Task: estimate the r²SCAN result for interfacial Cl in the Cu(111)/SiO₂(0001) coincidence interface (crystalline SiO₂, α-quartz structure, O-terminated) (substitutional at the most loosely packed Cu site, 0.66 nm² per solute, 4:1 supercell matching, rotation 0°, in-plane strain in SiO₂ of 2.8% and 2.8%) (remark: not checked against measurements; an idealized interface, with no sites tried inside the SiO2).
Answer: segregation energy relative to a substitutional site in bulk Cu (negative = favorable segregation) 0.18 eV

Task: estimate the r²SCAN result for cobalt at the Σ5 (210)[001] symmetric tilt grain boundary in fcc copper (on a Cu site at a distance of 2.6 Å from the grain boundary plane, 1 solute atom per 0.86 nm² of boundary) (remark: this method missed its lab check).
Answer: segregation energy relative to a substitutional site in bulk Cu (negative = favorable segregation) 0.01 eV